{"compound": "As4B4S7", "space_group": "P-1", "method": "r²SCAN+D4", "heat of formation [eV per atom]": -0.3}